Simulation summary

## a 4-atom Rh cluster on fluorinated α-Al2O3(0001), with 15.3 bridging F per nm², unreacted with the surface
DFT-PBEsol results
remark: the same calculation in r2SCAN+rVV10 missed its lab check
energy of the heaped or upright form less the flat-lying form: -0.04 eV

## tungsten cluster (n = 4) on a bare TiN(111) substrate with an titanium-terminated surface, no reaction with the surface
RPBE results
remark: the same calculation in r2SCAN+rVV10 missed its lab check; the program warned about an electronic state; the slab's magnetism may be an artefact
energy of the heaped or upright form less the flat-lying form: 1.17 eV

## Mo_4 cluster on α-cristobalite SiO₂(101) (4.9 NH₂/nm²), no reaction with the surface
rev-vdW-DF2 results
remark: the same calculation in r2SCAN+rVV10 missed its lab check; may include a change of the surface itself; the surface is metastable, as it has a lower form
energy of the heaped or upright form less the flat-lying form: -0.85 eV

## Au6 cluster on Rh(111), no reaction with the surface
RPBE results
remark: the same calculation in r2SCAN+rVV10 missed its lab check; a larger cell may hold a lower, longer shape
energy of the heaped or upright form less the flat-lying form: 0.46 eV

## Mg ad-cluster of 6 atoms on Si(111) with full H termination, one H to each top Si atom, no reaction with the surface
rev-vdW-DF2 results
remark: the same calculation in r2SCAN+rVV10 missed its lab check; a larger cell may hold a lower, longer shape
energy of the heaped or upright form less the flat-lying form: 0.09 eV

## Ni6 cluster adsorbed on monolayer MoSe₂, no reaction with the surface
DFT-PBEsol results
remark: the same calculation in r2SCAN+rVV10 missed its lab check; the flat form isn't level
energy of the heaped or upright form less the flat-lying form: -0.39 eV

## Al4 cluster on Cu(111), no reaction with the surface
r2SCAN+rVV10 results
remark: this method missed its lab check; a larger cell may hold a lower, longer shape
energy of the heaped or upright form less the flat-lying form: 0.71 eV

## a 4-atom Ru cluster on bare θ-TaN(0001), ending in Ta, unreacted with the surface
RPBE results
remark: the same calculation in r2SCAN+rVV10 missed its lab check; a larger cell may hold a lower, longer shape
energy of the heaped or upright form less the flat-lying form: 3.09 eV

## Co_2 cluster on a 1T-PtSe₂ monolayer, no reaction with the surface
r2SCAN+rVV10 results
remark: this method missed its lab check; rests on an intact structure that is metastable against reacting with the surface
energy of the heaped or upright form less the flat-lying form: 0.59 eV

## a 4-atom Mn cluster on monolayer WSe2, unreacted with the surface
DFT-PBEsol results
remark: the same calculation in r2SCAN+rVV10 missed its lab check
energy of the heaped or upright form less the flat-lying form: -0.49 eV

## Au3 cluster on Mo(110), no reaction with the surface
r2SCAN+rVV10 results
remark: this method missed its lab check
energy of the heaped or upright form less the flat-lying form: 1.35 eV

## 2-atom Cu cluster on Ru(0001), with a full layer of H in fcc hollows, no reaction with the surface
RPBE results
remark: the same calculation in r2SCAN+rVV10 missed its lab check; rests on an intact structure that is metastable against reacting with the surface
energy of the heaped or upright form less the flat-lying form: 0.82 eV

## a 5-atom Ta cluster on bare MgO(100), unreacted with the surface
r2SCAN+rVV10 results
remark: this method missed its lab check; the flat form isn't level
energy of the heaped or upright form less the flat-lying form: -2.37 eV

## Mo4 cluster on W(110), no reaction with the surface
DFT-PBEsol results
remark: the same calculation in r2SCAN+rVV10 missed its lab check
energy of the heaped or upright form less the flat-lying form: 2.45 eV

## a 4-atom Rh cluster on bare GaN(10-10), unreacted with the surface
rev-vdW-DF2 results
remark: the same calculation in r2SCAN+rVV10 missed its lab check; a larger cell may hold a lower, longer shape
energy of the heaped or upright form less the flat-lying form: 0.66 eV

## W4 cluster on Ti(0001), no reaction with the surface
RPBE results
remark: the same calculation in r2SCAN+rVV10 missed its lab check; the slab's magnetism may be an artefact
energy of the heaped or upright form less the flat-lying form: 1.51 eV

## Mn2 cluster adsorbed on monolayer MoS₂, no reaction with the surface
DFT-PBEsol results
remark: the same calculation in r2SCAN+rVV10 missed its lab check; rests on an intact structure that is metastable against reacting with the surface
energy of the heaped or upright form less the flat-lying form: 0.80 eV

## Rh_6/h-BN monolayer, no reaction with the surface
HSE06+D3(BJ)//r2SCAN+rVV10 results
remark: the same calculation in r2SCAN+rVV10 missed its lab check; the program warned about an electronic state
energy of the heaped or upright form less the flat-lying form: -2.34 eV

## 5-atom nickel nucleus on the clean monoclinic HfO₂(1̄11) surface, no reaction with the surface
rev-vdW-DF2 results
remark: the same calculation in r2SCAN+rVV10 missed its lab check
energy of the heaped or upright form less the flat-lying form: -0.68 eV

## Sb5 cluster on Ta(110), no reaction with the surface
r2SCAN+rVV10 results
remark: this method missed its lab check
energy of the heaped or upright form less the flat-lying form: 5.26 eV